crystal & system & functional & remark & thermodynamic transition level ε(+1/0) relative to the 4H-SiC valence band maximum [eV] & +1/0 charge-transition level with respect to the 4H-SiC CBM, positive below it [eV] & ε(+1/0) − E$_{VBM}$, a-SiO$_{2}$ [eV] & trap level (+1/0) below E$_{C}$ of a-SiO$_{2}$ [eV] \\
\hline
Si on C's site near the interface of SiO2 on the polar faces of 4H-SiC (model 3) & 5.8 Å into the 4H-SiC from interface 2, the C face, (000-1), of 4H-SiC against SiO2, at a site bonded to 4 Si & HSE06 & one site in one model; this method missed its lab check & 0.33 & 2.81 & 3.05 & 4.42 \\